* Sr2IrAuN in P4/mmm: r2SCAN Ir 5d electron count per atom (filled states) 7.8, Ir 5d-band center vs. E$_F$ (occupied states) -2.90 eV, Au 5d electron count per atom (filled states) 9.9, Au 5d-band center vs. E$_F$ (occupied states) -4.53 eV, N 2p electron count per atom (filled states) 4.3, N 2p-band center vs. E$_F$ (occupied states) -5.11 eV
* MgInGaS$_4$ in I$\bar{4}$: r2SCAN In 5s electron count per atom (filled states) 0.9, centroid of the occupied In 5s PDOS (E$_{VBM}$ = 0) -5.85 eV, In 5p electron count per atom (filled states) 1.5, Ga 4s electron count per atom (filled states) 0.9, centroid of the occupied Ga 4s PDOS (E$_{VBM}$ = 0) -7.17 eV, Ga 4p electron count per atom (filled states) 1.7
* K$_2$CaMgF$_6$ in P4/mmm: r2SCAN K 3p electron count per atom (filled states) 6.0, centroid of the occupied K 3p PDOS (E$_{VBM}$ = 0) -9.98 eV, F 2p electron count per atom (filled states) 5.8, centroid of the occupied F 2p PDOS (E$_{VBM}$ = 0) -1.18 eV
* SnSb$_{11}$ in P3m1: r2SCAN+rVV10 Sn 5s electron count per atom (filled states) 1.6, Sn 5s-band center vs. E$_F$ (occupied states) -6.82 eV, Sn 5p electron count per atom (filled states) 2.5, Sn 5p-band center vs. E$_F$ (occupied states) -3.08 eV, Sb 5s electron count per atom (filled states) 1.8, Sb 5s-band center vs. E$_F$ (occupied states) -9.23 eV
* Y2Mn12GaGe11 in P6mm: r2SCAN Y 4d electron count per atom (filled states) 2.4, Y 4d-band center vs. E$_F$ (occupied states) -2.94 eV, Mn 3d electron count per atom (filled states) 5.9, Mn 3d-band center vs. E$_F$ (occupied states) -2.06 eV, Ga 4s electron count per atom (filled states) 1.2, Ga 4s-band center vs. E$_F$ (occupied states) -6.18 eV
* FePt2Ag in R-3m: r2SCAN Fe 3d electron count per atom (filled states) 6.5, Fe 3d-band center vs. E$_F$ (occupied states) -3.46 eV, Pt 5d electron count per atom (filled states) 9.0, Pt 5d-band center vs. E$_F$ (occupied states) -3.57 eV, Ag 4d electron count per atom (filled states) 9.9, Ag 4d-band center vs. E$_F$ (occupied states) -4.81 eV
* YbCdPb in P-62m: r2SCAN Yb 5d electron count per atom (filled states) 1.8, Yb 5d-band center vs. E$_F$ (occupied states) -3.53 eV, Yb 4f electron count per atom (filled states) 13.8, Yb 4f-band center vs. E$_F$ (occupied states) -0.36 eV, Cd 4d electron count per atom (filled states) 9.9, Cd 4d-band center vs. E$_F$ (occupied states) -9.60 eV
* Sc$_3$Te$_2$S$_2$ in C2/m: r2SCAN S 3p electron count per atom (filled states) 4.8, S 3p-band center vs. E$_F$ (occupied states) -4.82 eV
* K$_4$ZrO$_4$ in P$\bar{1}$: r2SCAN K 3p electron count per atom (filled states) 6.0, centroid of the occupied K 3p PDOS (E$_{VBM}$ = 0) -12.18 eV, Zr 4d electron count per atom (filled states) 2.1, centroid of the occupied Zr 4d PDOS (E$_{VBM}$ = 0) -1.43 eV, O 2p electron count per atom (filled states) 5.1, centroid of the occupied O 2p PDOS (E$_{VBM}$ = 0) -0.75 eV
* glaserite-type K$_3$ScV$_2$O$_8$: r2SCAN O 2p electron count per atom (filled states) 4.9, centroid of the occupied O 2p PDOS (E$_{VBM}$ = 0) -1.82 eV
* EuSi(PO$_4$)$_2$ in C2/m: r2SCAN Eu 5d electron count per atom (filled states) 0.6, centroid of the occupied Eu 5d PDOS (E$_{VBM}$ = 0) -7.47 eV, Eu 4f electron count per atom (filled states) 7.0, centroid of the occupied Eu 4f PDOS (E$_{VBM}$ = 0) -0.09 eV, Si 3p electron count per atom (filled states) 0.5, centroid of the occupied Si 3p PDOS (E$_{VBM}$ = 0) -10.69 eV
* Ba$_6$Ge$_5$N$_2$ in Pmmn: r2SCAN Ba 5p electron count per atom (filled states) 6.0, Ba 5p-band center vs. E$_F$ (occupied states) -13.74 eV, Ge 4s electron count per atom (filled states) 1.6, Ge 4s-band center vs. E$_F$ (occupied states) -7.88 eV, Ge 4p electron count per atom (filled states) 3.1, Ge 4p-band center vs. E$_F$ (occupied states) -1.91 eV
* CsCrGeTe3 in P21/m: r2SCAN+rVV10 Ge 4p electron count per atom (filled states) 2.4, Te 5s electron count per atom (filled states) 1.8, centroid of the occupied Te 5s PDOS (E$_{VBM}$ = 0) -11.05 eV, Te 5p electron count per atom (filled states) 4.5, centroid of the occupied Te 5p PDOS (E$_{VBM}$ = 0) -2.53 eV
* CsYSn2Cl8 in P-1: r2SCAN+rVV10 Cs 5p electron count per atom (filled states) 6.0, centroid of the occupied Cs 5p PDOS (E$_{VBM}$ = 0) -6.80 eV, Y 4d electron count per atom (filled states) 1.6, Sn 5s electron count per atom (filled states) 1.9, centroid of the occupied Sn 5s PDOS (E$_{VBM}$ = 0) -4.24 eV, Sn 5p electron count per atom (filled states) 1.4
* La2Cr2C2N in C2/m: r2SCAN La 5d electron count per atom (filled states) 1.9, La 5d-band center vs. E$_F$ (occupied states) -2.77 eV, La 4f electron count per atom (filled states) 0.2, La 4f-band center vs. E$_F$ (occupied states) -2.08 eV, Cr 3d electron count per atom (filled states) 4.8, Cr 3d-band center vs. E$_F$ (occupied states) -2.58 eV
* Sc$_2$GeTe in R3m: r2SCAN Sc 3d electron count per atom (filled states) 1.8, Sc 3d-band center vs. E$_F$ (occupied states) -1.99 eV, Ge 4s electron count per atom (filled states) 1.5, Ge 4s-band center vs. E$_F$ (occupied states) -8.20 eV, Ge 4p electron count per atom (filled states) 3.4, Ge 4p-band center vs. E$_F$ (occupied states) -1.78 eV
* Zn$_5$Al in Amm2: r2SCAN Zn 3d electron count per atom (filled states) 10, Zn 3d-band center vs. E$_F$ (occupied states) -8.09 eV, Al 3p electron count per atom (filled states) 3.2, Al 3p-band center vs. E$_F$ (occupied states) -4.58 eV
* C$_{10}$H$_{10}$Br$_2$CdN$_2$S$_2$ in Fdd2: r2SCAN+rVV10 N 2p electron count per atom (filled states) 3.5, centroid of the occupied N 2p PDOS (E$_{VBM}$ = 0) -7.26 eV, H 1s electron count per atom (filled states) 0.6, centroid of the occupied H 1s PDOS (E$_{VBM}$ = 0) -6.59 eV, Cd 4d electron count per atom (filled states) 10, centroid of the occupied Cd 4d PDOS (E$_{VBM}$ = 0) -7.42 eV
* C$_7$H$_{11}$Cl$_4$N$_2$Sb in C2/c: r2SCAN+rVV10 Sb 5p electron count per atom (filled states) 1.6, centroid of the occupied Sb 5p PDOS (E$_{VBM}$ = 0) -3.84 eV, C 2p electron count per atom (filled states) 2.8, centroid of the occupied C 2p PDOS (E$_{VBM}$ = 0) -5.28 eV, Cl 3p electron count per atom (filled states) 5.5, centroid of the occupied Cl 3p PDOS (E$_{VBM}$ = 0) -2.27 eV
* BaCuZnF$_7$ in P2$_1$/c: r2SCAN F 2p electron count per atom (filled states) 5.7, centroid of the occupied F 2p PDOS (E$_{VBM}$ = 0) -2.44 eV
* type-V clathrate Si: r2SCAN Si 3p electron count per atom (filled states) 2.8, centroid of the occupied Si 3p PDOS (E$_{VBM}$ = 0) -2.70 eV
* La3YIn in Cmcm: r2SCAN La 5d electron count per atom (filled states) 2.4, La 5d-band center vs. E$_F$ (occupied states) -1.01 eV, La 4f electron count per atom (filled states) 0.1, La 4f-band center vs. E$_F$ (occupied states) -0.64 eV, Y 4d electron count per atom (filled states) 1.8, Y 4d-band center vs. E$_F$ (occupied states) -1.04 eV
* Ba$_4$CoOs$_2$O$_{12}$ in R$\bar{3}$m: r2SCAN+U O 2p electron count per atom (filled states) 5.0, O 2p-band center vs. E$_F$ (occupied states) -3.70 eV
* Sc$_2$Co$_2$Ge in Immm: r2SCAN Sc 3d electron count per atom (filled states) 1.9, Sc 3d-band center vs. E$_F$ (occupied states) -1.90 eV, Co 3d electron count per atom (filled states) 7.9, Co 3d-band center vs. E$_F$ (occupied states) -1.98 eV, Ge 4s electron count per atom (filled states) 1.4, Ge 4s-band center vs. E$_F$ (occupied states) -9.28 eV